Simulation summary

We ran HSE06 on the point defect Mg_i in monoclinic HfO2 (space group P21/c, monoclinic) (charge state +2) and found that its distance from Mg to O (the nearest O) is 1.89 Å, its stretching force constant between Mg and O (the nearest O) is 9.8 eV/Å², its distance from Mg to O (the 2nd nearest O) is 1.92 Å, its stretching force constant between Mg and O (the 2nd nearest O) is 7.9 eV/Å², its distance from Mg to O (the 3rd to 4th nearest O) is 2.00 Å and its stretching force constant between Mg and O (the 3rd to 4th nearest O) is 4.2 eV/Å².